r²SCAN+rVV10 gives an O atom (in C3H8O3V; bonded to H and V; donating an H bond to O) of the adsorbed product of the step O-VO(OiPr)2* + H2O → O-VO(OH)(OiPr)* + iPrOH (earlier: VO(OiPr)3 binds at O-H and loses OiPr as iPrOH) on silanol-terminated SiO2 (α-cristobalite, (101) face) with 4.9 single ≡Si–OH sites per nm² (coverage 0.61 per nm²) (remark: the product may have lower forms) an O–H bond length of 0.98 Å, an O–V bond length of 1.77 Å, a H···O distance of the donated hydrogen bond of 1.90 Å and a height along the surface normal, measured from the adsorbate-free slab's topmost heavy atom of 1.8 Å.